Na2Pb2Ge2O7 in P-3, trigonal
functional: r2SCAN
magnetic moment: 0.0 μB/atom

CoOF in Pmn21, orthorhombic
functional: r2SCAN+U
volume: 10 Å³/atom

Be2Al2O5 in C2/m
functional: a learned potential
height above the crystal of the lowest other structure that a search finds, as a learned potential alone relaxes both: 52 meV per atom

LiCaBi in P-62m
functional: HSE06
computed least direct gap: 1.18 eV
density: 5.35 g/cm³
energy above competing phases: 7 meV/atom

Zr2TcFe3 in P63/mmc, hexagonal
functional: r2SCAN
volume: 15 Å³/atom

ScCrV2O6 in R3, rhombohedral
functional: r2SCAN+U
formation energy: -2.8 eV/atom

LiAuI2 in P-42m
functional: r2SCAN+rVV10
density: 5.81 g/cm³
energy above competing phases: 35 meV/atom
cohesive energy: 2.76 eV/atom

WCr2RuRh6 in Amm2, orthorhombic
functional: r2SCAN
volume: 14 Å³/atom

KAlH4 in P3221, trigonal
functional: HSE06
computed band gap: 6.5 eV

LiMn2AgAs2 in P4222
functional: HSE06
computed band gap: 1.3 eV

GeSeS in Pm, monoclinic, gap: HSE06, wavelength: 589, thickness: 500
functional: an independent-particle absorption spectrum (r2SCAN+D4, shifted to HSE06's gap)
computed height of the onset of absorption above the band gap: 0.75 eV
spread of the onset of absorption between polarisations: 0.75 eV
absorption coefficient at 589 nm: 1.11 per μm
limiting solar efficiency of a film 500 nm thick: 18.0 %

Ba2ZnAs2 in Ibam
functional: r2SCAN+rVV10
formation energy: -1.2 eV/atom

RaZnTe2 in Cmc21, orthorhombic
functional: r2SCAN
magnetic moment: 0.0 μB/atom

alpha-TiNI in Pmmn, orthorhombic
functional: r2SCAN+rVV10
magnetic moment: 0.0 μB/atom

EuMg2In5 in P4/mmm, tetragonal
functional: PBE
magnetic moment: 0.0 μB/atom

Rb2PaWO6 in I4/mmm, tetragonal
functional: r2SCAN+U
bulk modulus: 151 GPa

EuTiO3Cl in C2/m, monoclinic
functional: the free ion's multiplets
free f ion's effective moment at 300 K: 3.1 μB

CoPS in P21/c, monoclinic
functional: r2SCAN
formation energy: -0.4 eV/atom

Cu4MnS4 in I-42m
functional: r2SCAN
computed band gap: 0.0 eV

CoMn3O4 in Cmmm
functional: r2SCAN+U
largest atomic moment: 4.24 μB
magnetisation: 0.00 T
lead of parallel spins over the best other order: -66 meV per magnetic atom

Tb3HO4 in P-6m2, hexagonal
functional: PBEsol
volume: 13 Å³/atom

V2Co5Si3 in I4/m, tetragonal
functional: r2SCAN
magnetic moment: 0.7 μB/atom

LiMnVO4 in Pc, monoclinic
functional: r2SCAN+U
formation energy: -2.3 eV/atom

Ba3CaTa2O9 in P-3m1, trigonal
functional: HSE06
computed band gap: 4.8 eV